DFT results

Formula & Space group & System & Functional & Result \\
\hline
orthorhombic Al3Mo13 & Amm2 & - & MACE-MPA-0 (machine-learned potential) & bulk modulus 257 GPa \\
GaAlBAs3 & Cm & on the lattice of GaAlBP3 & DFT (PBEsol) & computed smallest direct gap 0.667 eV \\